1. orthorhombic Ta₃NbPd₈ in Immm: r2SCAN bulk modulus B 221 GPa
2. 1T-titanium disulfide in P3̄m1, antimony on the titanium site (SbTi), 1 of 9 replaced: HSE06 computed electronic gap between occupied and empty levels 0.000 eV
3. tetragonal Y₃Ru₂Zn in P4/mmm, (110) face, thickness t = 7.2 Å: HSEsol computed E_gap 0.00 eV
4. trigonal calcium nitride in P3̄m1, (101̄1) face, thickness t = 14.8 Å: LDA ionization potential 2.56 eV
5. rutile-type ruthenium dioxide, (100) face, thickness t = 4.5 Å: PBEsol electron work function 5.40 eV; vs measured: RuO2 (tetragonal, P42/mnm): work function = 5.2 eV
6. hexagonal NaGaSi in P6₃/mmc, (112̄0) face, thickness t = 8.2 Å: r2SCAN surface energy 0.93 J m-2
7. orthorhombic ThCrS₃ in Pnma, (001) face, thickness t = 8.8 Å: r2SCAN (remark: not the ground state) largest single-site spin moment (m_max) 3.487 μB
8. rhombohedral Ti₄MnSe₈ in R3̄m, lead on the titanium site (PbTi) (site 2 of 2), 1 of 16 replaced: PBEsol (remark: doubtful) spin polarization around the Fermi energy -1.07 %, total spin moment ms of the cell 16.85 μB